First-principles data

r²SCAN gives YPtGa (Pnma, #62) a K$_0$ of 122 GPa.

the study of doping limits (r²SCAN+rVV10, against HSE06's band edges) predicts that Cu$_2$CdSiTe$_2$Se$_2$ (C2, #5) has a lowest Fermi level attainable by p-type doping, referenced to the VBM of -0.09 eV and an n-type pinning energy below the CBM of 0.78 eV.

r²SCAN gives CdHfN$_2$ (P3m1, #156) a K$_0$ of 181 GPa.

r²SCAN gives YTa$_3$N$_6$ (Ia$\bar{3}$, #206) a density of 9.55 g/cm^3, an energy above the convex hull of competing phases of 44 meV atom⁻¹ and an atomisation energy per atom of 7.06 eV/atom.

r²SCAN predicts that a ZrPd$_6$Zn(201) slab (P4/mmm, #123) has a r²SCAN adsorption energy of H of -0.79 eV, a ΔE$_{ads}$(OOH) at the r²SCAN level of 2.156 eV and an atomic hydrogen adsorption energy minus OOH adsorption energy from the r²SCAN meta-GGA of -2.94 eV.

Measurements on CdAl2O4 (cubic) find a formation enthalpy of -1916.9 kJ/mol (298 K). r²SCAN gives CdAl2O4 (R-3) a formation energy per atom of -2.72 eV/atom.

r²SCAN+rVV10 predicts that rock-salt SrTe (Fm$\bar{3}$m, #225) has a modulus of rigidity (G) of 23 GPa and a Young's modulus of 58 GPa.

r²SCAN gives In$_2$SnS$_4$ (C2/m, #12) a formation energy per atom of -0.64 eV/atom.

r²SCAN gives a Bi$_2$TeO$_6$(131) slab (Cmce, #64) (remark: about 1.8 eV less on a face of like energy; the crystal distorts in a learned potential) an electron affinity E$_{ea}$ calculated with a semilocal XC functional of 4.89 eV and a semilocal IP of 6.93 eV.

r²SCAN gives Li24FeNb7O32 (R3m) an atomic volume of 9.1 A^3/atom.

r²SCAN predicts that a calcite-type GaBO$_3$(10$\bar{1}$4) slab (R$\bar{3}$c, #167) has an IP of 7.78 eV.

r²SCAN gives an Au$_8$Zn$_2$Sb(100) slab (C2/m, #12) a vacuum work function of 4.74 eV.

r²SCAN gives a ScMo$_2$O$_6$(20$\bar{1}$) slab (P2$_1$/c, #14) a vacuum work function of 4.99 eV.

r²SCAN gives LaSc$_2$Si$_4$ (Immm, #71) an atomic volume of 19.6 A^3/atom.

two-component LDA gives Mn2Ni (Immm) (vacancy: Ni) a probability of finding the positron within 2 Å of the vacant nickel site of 75 %.

r²SCAN+rVV10, averaged at 300 K gives KNaSiF$_6$ (Pnma, #62) an average effective mass of holes of 9.09 m_e.

HSE gives HoCrB$_4$ (Pbam, #55) (remark: 4f levels left out) a calculated band gap of 0.00 eV.

G0W0 from r²SCAN predicts that Al$_4$SnC$_4$ (P6$_3$mc, #186) has a calculated G₀W₀ quasiparticle band gap of 1.62 eV.

BEEF-vdW, on RPBE's structures gives a CuIr$_2$O$_6$(10$\bar{1}$0) slab (P321, #150) an E$_{ads}$ of OH (BEEF-vdW) of 0.29 eV, an E$_{ads}$ of OOH (BEEF-vdW) of 3.16 eV and a ΔE(*OH) − ΔE(*OOH) from DFT with BEEF-vdW of -2.86 eV.

r²SCAN gives a CrB-type YGe(010) slab a specific surface energy of 1.02 J m-2.

r²SCAN predicts that an interstitial fluorine atom in Ba$_4$AlSi$_3$ (Pmm2, #25) has a F binding energy (one added atom) of 5.50 eV, an effective volume of one added fluorine atom of 13.7 Å3 and a net cell magnetic moment change ΔM for one added F atom of 0.26 μ_B.

GGA-PBEsol gives a LiPdSb(10$\bar{1}$3) slab (P6$_3$/mmc, #194) a vacuum work function of 4.04 eV.

r²SCAN predicts that ScNi$_5$ (F$\bar{4}$3m, #216) has a formation energy per atom of -0.23 eV/atom.

r²SCAN gives ordered Ba$_{0.5}$Sr$_{0.5}$MoO$_3$ (Fm$\bar{3}$m, #225) a formation energy per atom of -2.63 eV/atom.